Calculated properties

At the r2SCAN+rVV10 level, the reaction Hf* + F* + H(Me2amd)(g) → Hf(Me2amd)* + HF(g) (Me2amd = N,N'-dimethylacetamidinate) at a top Hf atom (originally bonded to 5 F and 1 O) on am-HfO2 with 6.7 F per nm² of surface (1.19 nm² supercell) (remark: not checked against measurements; one patch of a glass that a learned potential made; the surface is metastable, as it has a lower form) shows a ligand uptake energy (negative = exothermic) of 0.06 eV. At the RPBE//r2SCAN+rVV10 level, the reaction Al* + F* + HI(g) → AlI* + HF(g) at the added Al atom (originally bonded to 5 F) on AlF3/α-AlF3(01-12) with one AlF3 unit added (1.92 nm² supercell) (remark: not checked against measurements) shows a ligand uptake energy (negative = exothermic) of 0.47 eV. At the rev-vdW-DF2//r2SCAN+rVV10 level, the reaction Al(hfac)2* + F* + Hhfac(g) → Al(hfac)3* + HF(g) at a top Al atom (originally bonded to 2 O and 2 F) on amorphous Al2O3 with 7.2 F per nm² (1.11 nm² cell) (remark: not checked against measurements; a state may be metastable; crowded by its periodic images; one patch of a glass that a learned potential made; the surface is metastable, as it has a lower form) shows a ligand uptake energy (negative = exothermic) of 0.89 eV.